Computed values

- CuSiP<sub>2</sub> in I-42d: hybrid DFT (HSE06) density of states within about 0.2 eV of the Fermi energy 0.462 states/eV per atom
- TaNiCo<sub>2</sub> in P4/mmm: SOGGA11 density of states within about 0.2 eV of the Fermi energy 0.747 states/eV per atom, mean magnitude of the group velocity on the Fermi surface 2.177 10⁵ m/s, spin polarization near the Fermi level -35.00 %, maximum atom-resolved spin moment 0.334 Bohr magnetons, MAE (positive for easy axis) -0.003 meV per atom, MAE density (easy axis if positive) -0.045 MJ/m³
- Ru<sub>3</sub>Ni in Pmm2, biaxially strained by +1.5% in the (001) plane, cell otherwise fixed: DFT (PBEsol) density of states within about 0.2 eV of the Fermi energy 1.041 states/eV per atom, mean magnitude of the group velocity on the Fermi surface 3.496 10⁵ m/s, strain energy E<sub>s</sub> 12.08 meV per atom, mean in-plane stress σ<sub>∥</sub> (positive = tensile) 10.36 GPa
- Ti2NiLi5 in I4/mmm, on the lattice of Ti2NiZn5: DFT (r2SCAN) density of states within about 0.2 eV of the Fermi energy 0.934 states/eV per atom
- Zr<sub>2</sub>IrRu<sub>3</sub> in R-3m, under biaxial strain of +0.75% in the (0001) plane: rMS-RPBEl (remark: doubtful: the average over energy may be far from the value at the Fermi level itself, and can even change the other way) density of states within about 0.2 eV of the Fermi energy 1.130 states/eV per atom
- CsRbIrCl<sub>4</sub>Br<sub>2</sub> in I-4m2, biaxially strained by +3.6% in the (001) plane, cell otherwise fixed: GAM (remark: doubtful: the average over energy may be far from the value at the Fermi level itself, and can even change the other way) density of states within about 0.2 eV of the Fermi energy 0.791 states/eV per atom
- Mg<sub>2</sub>NiGaO<sub>6</sub> in R3, biaxially strained by +1% in the (0001) plane, cell otherwise fixed: vdW-DF2 density of states within about 0.2 eV of the Fermi energy 0.557 states/eV per atom, spin polarization near the Fermi level -78.51 %, maximum atom-resolved spin moment 0.186 Bohr magnetons
- ZrPdAuIn in F-43m, under biaxial strain of +2% in the (111) plane: DFT (r2SCAN) density of states within about 0.2 eV of the Fermi energy 0.435 states/eV per atom, mean magnitude of the group velocity on the Fermi surface 6.004 10⁵ m/s, strain energy E<sub>s</sub> 11.08 meV per atom, mean in-plane stress σ<sub>∥</sub> (positive = tensile) 4.585 GPa
- AgPbSeBr in P4/nmm: mBEEF density of states within about 0.2 eV of the Fermi energy 0.161 states/eV per atom
- ScInSi<sub>2</sub> in P-3m1: AM05 density of states within about 0.2 eV of the Fermi energy 0.344 states/eV per atom
- CdAg<sub>3</sub> in P6<sub>3</sub>/mmc, using the PdAg<sub>3</sub> cell parameters: vdW-DF2 density of states within about 0.2 eV of the Fermi energy 0.270 states/eV per atom
- Ba<sub>6</sub>MgAg in I4/mmm: HSE03 density of states within about 0.2 eV of the Fermi energy 1.239 states/eV per atom, G<sub>Hill</sub> 7.71 GPa, E<sub>VRH</sub> 18.76 GPa, elastic constant C<sub>11</sub> 19.51 GPa, elastic constant C<sub>12</sub> 7.74 GPa, elastic constant C<sub>13</sub> 6.80 GPa